We ran OFR2 on Al4NiCoRu2 (P4/mmm) and found that its E_f is -0.6 eV atom⁻¹.

We ran PBEsol on ScInLi2SSe3 (P1) and found that its E_f is -1.1 eV atom⁻¹.

We ran PBEsol on SnGe12Si3 (Pm) and found that its E_f is 0.0 eV atom⁻¹.

We ran PBEsol on BaCo2O3 (Cmmm) and found that its E_f is -1.5 eV atom⁻¹.

We ran r2SCAN on CsGeBiI6 (P-31m) and found that its E_f is -0.8 eV atom⁻¹.

When Ta2AlTiO8 (I-4) is calculated with PBEsol, the E_f is -2.9 eV atom⁻¹.

We ran PET-OMat-S (machine-learned potential) on Fe2YLaCGe2 (Cm) and found that its E_f is -0.6 eV atom⁻¹.

When vanadium disilicide (VSi2) (Pnma) is calculated with PBEsol, the E_f is -0.4 eV atom⁻¹. Measurements on VSi2 (P6222) find a formation enthalpy of -125.52 kJ/mol (298 K).

We ran HSE06 on PdMgBN (P4/nmm) (remark: doubtful: it includes the strain energy of another functional's geometry) and found that its E_f is -0.6 eV atom⁻¹.

When Ga2Co2RhIrHf2 (P-4m2) is calculated with r2SCAN, the E_f is -0.7 eV atom⁻¹.

We ran PBEsol on Al3Co8Fe4Si (Pm-3m) and found that its E_f is -0.4 eV atom⁻¹.

When GaAl3BAs5 (R3m) (R3m order with 21% unlike pairs) is calculated with r2SCAN, the E_f is -0.3 eV atom⁻¹.

When CuSnSrSe3 (P21/m) is calculated with HSE06 (remark: doubtful: it includes the strain energy of another functional's geometry), the E_f is -0.9 eV atom⁻¹.

When Co3Ta2Si (P63/mmc) is calculated with MACE-MPA-0 (machine-learned potential), the E_f is -0.5 eV atom⁻¹.

We ran rev-vdW-DF2 on germane (GeH4) (I-43m) and found that its E_f is 0.1 eV atom⁻¹.

We ran LAK on RuPt5 (Cmmm) (remark: doubtful: it includes the strain energy of another functional's geometry) and found that its E_f is 0.0 eV atom⁻¹.